First-principles data

With rev-vdW-DF2 with spin-orbit coupling, we obtain for a 3-layer stack of α-In2Se3-type In2S3 (fourfold side down) in AbBcA BcCaB CaAbC stacking (sites lettered from the bottom, anions in capitals) (remark: not checked against measurements; rough, as the gap is nearly or fully closed) a mean on-site electrostatic potential of layer 2 with respect to that of layer 1 (layers labeled from the bottom) of -746.6 mV and a mean on-site electrostatic potential of layer 3 with respect to that of layer 2 (layers labeled from the bottom) of -721.8 mV.